Simulation summary

According to HSE, triclinic LiBa4Ge2ON5 in P-1, triclinic has a theoretical band gap of 3.06 eV.